| crystal | case | functional | largest carbon–cobalt–nitrogen bond angle [degrees] |
|---|---|---|---|
| gaseous Co(CO)2(NO)(CNMe) | name: dicarbonyl(methyl isocyanide)(nitrosyl)cobalt | ωB97X-D3(BJ) | 117 |